DFT results

CdAs2 (cadmium diarsenide) in I4_122, +1.6% biaxial strain parallel to (100), zero out-of-plane strain by DFT-HSE06 → computed smallest direct gap 1.449 eV, energy relative to the unstrained cell 3.635 meV/atom, mean in-plane stress, positive in tension 1.523 GPa
Rh2CoSn in I4/mmm by DFT (LDA) → formation energy -0.2 eV/atom
ZnO2 (zinc peroxide) in Pa-3, [110] axis strained uniaxially by +2% by PET-OMat-S+D3(BJ) (machine-learned potential) → energy relative to the unstrained cell 1.792 meV/atom, uniaxial stress, positive in tension 2.944 GPa
Ni2AgCu5 in C2/m, (010) plane strained biaxially by +1% by DFT-HSE06 → computed band gap 0.0 eV
ZnPd2In in Fm-3m by GAM → elastic constant C44 77.17 GPa, Poisson's ratio (Hill average) 0.339
Ti3Fe4Ga in P4/mmm, +4.5% biaxial strain in the (001) plane by AM05 → density of states within about 0.2 eV of the Fermi level 0.852 states/eV per atom
CuCrO4 in Cmcm by DFT-r2SCAN (remark: doubtful: this method may have relaxed the cell to another structure than the given one) → density of states within about 0.4 eV of the Fermi level 0.295 states/eV per atom
ZrSnPtS6 in P3m1 by DFT (LDA) → hole mass (harmonic mean over directions) 1.556 m_e
Nb3VSe10 in Pm by PET-MAD-S 1.6+D3(BJ) (machine-learned potential) → shear modulus (Hill average) 10.23 GPa, Young's modulus (Hill average) 26.89 GPa, Poisson's ratio (Hill average) 0.315, longitudinal speed of sound in a polycrystal 2.751 km/s, transverse speed of sound in a polycrystal 1.431 km/s, elastic Debye temperature 159.8 K
Mo3Co2NiSi3 in P3m1, [1-100] axis strained uniaxially by -2% by HISS → density of states within about 0.2 eV of the Fermi level 0.439 states/eV per atom, energy relative to the unstrained cell 3.153 meV/atom, uniaxial stress, positive in tension -3.489 GPa
Sr2W3O8 in C2/m, at the lattice parameters of Sr2V3O8 by DFT-r2SCAN (remark: doubtful: a missing or small moment may come from starting with too little spin, or none) → density of states within about 0.4 eV of the Fermi level 0.412 states/eV per atom
Sc6WO12 in R-3, [1-100] axis strained uniaxially by +2% by DFT-HSE06 → computed band gap 4.7 eV
double perovskite barium magnesium tungstate in Fm-3m by DFT-r2SCAN → Poisson's ratio (Hill average) 0.248, longitudinal speed of sound in a polycrystal 5.864 km/s, transverse speed of sound in a polycrystal 3.394 km/s, elastic Debye temperature 472.8 K
Cr2NiGe in P4/mmm by DFT-PBEsol (remark: doubtful: the cell is unstable against strain in DFT) → elastic constant C11 241.9 GPa, elastic constant C12 297.4 GPa, elastic constant C13 169.0 GPa, elastic constant C33 354.4 GPa, elastic constant C44 123.0 GPa
LaYAg3Zn in Cm, (100) plane strained biaxially by +2% by SevenNet-l3i5 (machine-learned potential) → volume 23 Å³/atom
CoAu2Sn2 in P3m1 by DFT-HSE06 → density of states within about 0.2 eV of the Fermi level 0.362 states/eV per atom, elastic constant C11 145.4 GPa, elastic constant C12 97.38 GPa, elastic constant C13 96.29 GPa, elastic constant C33 72.62 GPa, elastic constant C44 36.25 GPa
AlLiF6 in R-3, at the lattice parameters of AlAgF6 by WC (remark: doubtful: a missing or small moment may come from starting with too little spin, or none) → density of states within about 0.2 eV of the Fermi level 1.169 states/eV per atom
Pb3VN3 in Cmcm by DFT-PBEsol → density of states within about 0.4 eV of the Fermi level 0.327 states/eV per atom
CsTmS2 in P6_3/mmc by PBEsol+D3(BJ)+U → computed band gap 0.0 eV
Sc3PtAu2 in P4/mmm by DFT-HSE06 → density of states within about 0.2 eV of the Fermi level 0.434 states/eV per atom
Sr2PI in R-3m by DFT-r2SCAN → elastic constant C33 48.41 GPa, elastic constant C44 18.49 GPa, Poisson's ratio (Hill average) 0.237, longitudinal speed of sound in a polycrystal 3.814 km/s, transverse speed of sound in a polycrystal 2.239 km/s, elastic Debye temperature 226.3 K
YSc2S3 in P-3m1 by DFT-HSE06 (remark: doubtful: it includes the strain energy of another functional's geometry) → formation energy -2.0 eV/atom
CdI2-type nickel dioxide, [0001] axis strained uniaxially by -1.5% by DD-r2SCANH → computed band gap 2.3 eV
Hf5Pd2 in I4/mmm by PET-OMat-S (machine-learned potential) → bulk modulus 108 GPa